DFT results

TASK gives oxygen-vacancy–nitrogen complex near the interface of an amorphous HfO2 film on amorphous Al2O3 (d_int = 0.1 Å (in a-Al2O3, from interface #1)) (remark: one site in one model; a metastable level in HSE06; the same calculation in HSE06 missed its lab check) a defect level (+1/0) above EV of a-HfO2 of 1.87 eV.
r²SCAN gives the oxygen vacancy with 2 adjacent Hf replaced by 2 Al near the interface between amorphous HfO2 and amorphous SiO2 (d_int = 1.2 Å (in a-HfO2, from interface #1)) (remark: one site in one model; one charge is only metastable; the glass itself may hold the carrier; a nearby site is lower; a lower state of another sort isn't counted; includes a wider rearrangement of the stack; the same calculation in HSE06 missed its lab check) a defect level (0/-1) above EV of a-HfO2 of 5.39 eV and a defect level (0/-2) above EV of a-HfO2 of 4.68 eV.